First-principles data

Calculations on a sheet of Bi2GeSeTe3 (2L, parallel, top-layer Te over bottom-layer Bi) with rev-vdW-DF2 (remark: doubtful) yield an electron work function of 4.48 eV.
With DFT-LDA, we obtain for a sheet of BiGeSbSe4 (remark: doubtful) an electron work function of 5.20 eV.
Calculations on a sheet of BrNNb (2L, parallel, top-layer Br over bottom-layer Nb) with PBE+D3(BJ) (remark: doubtful) yield an electron work function of 4.73 eV.
With rev-vdW-DF2, we obtain for a sheet of ZrTe2 (two layers, parallel, Te over Te) an electron work function of 5.09 eV.
Calculations on a sheet of VS2 (two layers, turned 180°, S over S) with PBE+D3(BJ) yield an electron work function of 5.49 eV.
With DFT (PBEsol), we obtain for a sheet of CdSeSiTe2 (bilayer, 180° twist, Te on top of Se) (remark: doubtful) an electron work function of 4.47 eV.
With DFT-LDA, we obtain for a sheet of niobium(IV) sulfide (parallel-stacked bilayer, S on top of S) an electron work function of 6.33 eV.
With PBE+D3(BJ), we obtain for a sheet of ordered PtS0.5Te0.5 (bilayer, 180° twist, S on top of Pt) (remark: doubtful) an electron work function of 4.55 eV.
Calculations on a sheet of Cl2InY (bilayer, 180° twist, Cl on top of Y) with DFT-LDA (remark: doubtful) yield an electron work function of 4.81 eV.
Calculations on a sheet of YCl with PBE+D3(BJ) yield an electron work function of 4.77 eV.
With DFT-LDA, we obtain for a sheet of cobaltous chloride (2L, parallel, top-layer Cl over bottom-layer Co) an electron work function of 6.23 eV.
With DFT-LDA, we obtain for a sheet of TaSSe (two layers, parallel, Se over Ta) (remark: doubtful) an electron work function of 5.98 eV.